DFT results

[GFN1-xTB (tight binding)] Pb4SSe2Te (F222): lowest Γ-point phonon frequency excluding acoustic modes (imaginary reported as negative) = -117.7 cm-1
[EAM (force field)] Ag9Cu (P4/m): lowest Γ-point phonon frequency excluding acoustic modes (imaginary reported as negative) = 81.28 cm-1